Calculated properties

Calculations on SnIn₂CaN₄ (I4̄2m) with DFT-r2SCAN yield an average volume per atom of 16.0 Å^3/atom.

Calculations on Re₄TbGe₂ (Cmmm) with DFT-r2SCAN yield an average volume per atom of 17.3 Å^3/atom.

Calculations on HfPr₃As₂F₇ (R3m) with DFT-r2SCAN yield an E_f of -3.54 eV per atom.

With DFT-r2SCAN, we obtain for Te₅Se (C2/c) a magnetic moment of 0.00 μB/atom.

Calculations on MgOHBr (P3̄m1) with r2SCAN+rVV10 yield a magnetic moment of 0.00 μB/atom.

With DFT-r2SCAN, we obtain for Al₃MgSiP₅ (P2₁) a magnetic moment of 0.00 μB/atom.

Calculations on SnIn₃O₆ (Cmc2₁) with DFT-r2SCAN yield an E_f of -1.61 eV per atom.

With DFT-r2SCAN, we obtain for La3BiThSbHO3 (Pmm2) a magnetic moment of 0.00 μB/atom.

With a thermal average over PBEsol's bands (fitted to HSE06's), we obtain for CuAlS2 (Pna21) an n-type conductivity effective mass from HSE06 bands of 0.248 m_0.

With AMSET without the carriers' screening of phonons (r2SCAN's bands fitted to HSE06's, with spin-orbit coupling), we obtain for Cd2Se3S (P21) (temperature: 600, bands: hse06, carriers: holes, doping: 19) a Seebeck coefficient calculated with AMSET at 600 K and a hole concentration of 10¹⁹ cm⁻³ of 438 uV/K, a p-type PF_max (AMSET, 600 K) of 18.6 μW/(cm K²), an AMSET best-axis power factor S²σ at optimal hole doping at 600 K of 19.4 μW/(cm K²), an AMSET p-type PF_best/PF_worst at 600 K and the optimal doping for the best axis of 1.1 and a dimensionless figure of merit at 600 K, optimized over hole concentration, for an assumed phonon thermal conductivity of 0.71.

Calculations on the (112̄0) surface plane of Hf₄Rb₄Ge₃O₁₆ (R3m) with DFT-r2SCAN yield a surface energy of 0.99 J/m².

With DFT-HSE06, we obtain for LuBO₃ (C2/c) a computed min. direct gap of 6.82 eV.

Calculations on TlInGaI3 (P21/m) (gap: HSE06, wavelength: 589, thickness: 500) with r2SCAN with independent particles and HSE06's gap, where absorption reaches 1 per μm (remark: by direct transitions alone, 0.21 eV above the indirect gap) yield a photon energy at α = 1 × 10⁴ cm⁻¹ of 2.22 eV.

With r2SCANh, we obtain for CdAgSCl (P4/mmm) an average volume per atom of 20.6 Å^3/atom.

Calculations on the (041) surface plane of IrSc₃ (Cmcm) with r2SCAN+rVV10 yield a workfunction of 3.35 eV.

Calculations on Al₆LiSi (R3̄m) with r2SCAN+rVV10 yield a B0 of 56 GPa.